Computed values

Q: What does hybrid DFT (HSE06) give for ordered In$_{0.8}$Ga$_{0.2}$N (I$\bar{4}$)?
A: The m$_e$* is 0.08 m₀.

Q: What does DFT-PBEsol give for Bi$_2$InO$_4$F (C2/m)?
A: The m$_e$* is 0.47 m₀.

Q: What does rSCAN give for orthorhombic BeAg₂I₂Br₂ (Fmm2, no. 42)?
A: The m$_e$* is 0.28 m₀.

Q: What does DFT (r2SCAN) give for CdBe3S3Se (Pmm2)?
A: The m$_e$* is 0.40 m₀.

Q: What does hybrid DFT (HSE06) give for TiSn$_2$S$_4$Se$_2$ (P$\bar{3}$m1) (remark: doubtful)?
A: The m$_e$* is 0.77 m₀.

Q: What does DFT (LDA) give for KRbLaYTe$_3$S (Pm) (remark: doubtful)?
A: The m$_e$* is 0.43 m₀.

Task: estimate the r²SCAN+D3(BJ) result for CsNa$_2$H$_3$ (Immm) (remark: doubtful).
Answer: m$_e$* 0.51 m₀

Q: What does DFT-PBEsol give for ordered Ga$_2$Te$_{0.5}$Se$_{2.5}$ (P1)?
A: The m$_e$* is 0.11 m₀.

Task: estimate the DFT (r2SCAN) result for monoclinic Hg₂PbSSeTe (P2₁, no. 4).
Answer: m$_e$* 0.34 m₀

Task: estimate the r²SCAN+SOC result for Cs$_3$RbCu$_2$P$_2$ (Pm).
Answer: m$_e$* 0.41 m₀

Task: estimate the hybrid DFT (HSE06) result for Al$_2$Ga$_2$PAsSb$_2$ (Amm2).
Answer: m$_e$* 0.15 m₀

Q: What does DFT (r2SCAN) give for Y$_4$Te$_3$SeS$_3$ (C2)?
A: The m$_e$* is 0.43 m₀.

Task: estimate the LDA (VWN) result for Cs4TeSe (P4/mmm).
Answer: m$_e$* 0.31 m₀

Q: What does hybrid DFT (HSE06) give for Ga$_3$Al$_2$P$_2$Sb$_3$ (R3m)?
A: The m$_e$* is 0.18 m₀.

Task: estimate the DFT (r2SCAN) result for PtPN (P2$_1$3).
Answer: m$_e$* 0.49 m₀

Q: What does DFT-PBEsol give for Cd$_6$MgSe$_3$Te$_4$ (R3m) (remark: doubtful: the gap is so narrow that the bands may be inverted)?
A: The m$_e$* is 0.05 m₀.